Computed values

Formula	Space group	Theory	Remark	Result
Ag2HgGeS2Te2	#42	PET-OMAD-S (machine-learned potential)	-	G_Hill 12.45 GPa; VRH Young's modulus 34.46 GPa; Poisson's ratio from the Hill-averaged bulk and shear moduli 0.384; vL (polycrystal) 3.244 km s⁻¹; transverse acoustic velocity vT in polycrystalline form 1.407 km s⁻¹; θD from elastic constants 158.3 K
MgHfZn intermetallic	#129	MACE-MPA-0 (machine-learned potential)	doubtful: it relaxed to a cell whose proportions differ from the given one's by over 8%	G_Hill 35.71 GPa; VRH Young's modulus 91.33 GPa; elastic tensor component C11 118.0 GPa; elastic tensor component C12 34.96 GPa; elastic tensor component C13 57.94 GPa; elastic tensor component C33 83.11 GPa